First-principles data

Within r2SCAN meta-GGA, a (11-20) slab of Ir3B2 (space group R-3c) is found to have a work function of 5.1 eV. Within HSE06 hybrid DFT, Zn4SiO6 (space group I-42d) is found to have a cell volume per atom of 12 Å³/atom. Li3MgHf8Zr4N16 (space group I4/mmm) was studied in r2SCAN meta-GGA, where its bulk elastic modulus equals 252 GPa. Within HSE06 hybrid DFT, Cs2CuCdGaS4 (space group Ima2) is found to have a calculated energy gap of 3.0 eV.